First-principles data

With DFT-r2SCAN, we obtain for hexagonal CuTi₆Te₂ [P-62m] a formation energy of -0.41 eV per atom. Calculations on monoclinic MnNbOF₅·4H₂O [P2₁] with r²SCAN+U+rVV10 yield a formation energy of -1.93 eV per atom. Calculations on tetragonal CoSrLi₂O₄ [I-42m] with r²SCAN+U yield a formation energy of -1.99 eV per atom. Calculations on triclinic CrMgBi₂O₆ [P-1] with r²SCAN+U yield a formation energy of -1.88 eV per atom. Calculations on tetragonal Sn₅AuTe₄ [I4/mmm] with r²SCAN+rVV10 yield a formation energy of -0.19 eV per atom. Calculations on Pd12CuAu6 [R-3] with DFT-r2SCAN yield a formation energy of -0.07 eV per atom. With DFT-r2SCAN, we obtain for hexagonal Rh₄YB [P6/mmm] a formation energy of -0.57 eV per atom. Calculations on CoVS2 [Pnma] with DFT-r2SCAN yield a formation energy of -0.76 eV per atom.